| crystal | space group | method | result |
|---|---|---|---|
| Ra2Ba2P2O | I4/mmm | r2SCAN+rVV10 | ρ 5.87 g/cm3; E_compound − E_competing phases -26 meV per atom; energy of cohesion 4.18 eV/atom |
| ScRh3B2 | R-3m, no. 166 | r2SCAN meta-GGA | ρ 8.47 g/cm3; E_compound − E_competing phases 20 meV per atom; energy of cohesion 6.17 eV/atom; D(E_F) 0.48 per eV per atom |
| Ba2AsCl | R-3m, no. 166 | r2SCAN+rVV10 | ρ 4.45 g/cm3; E_compound − E_competing phases -17 meV per atom; energy of cohesion 4.24 eV/atom |
| sodium hexafluoroyttrate | R3, no. 146 | DFT-LDA | ρ 3.34 g/cm3 |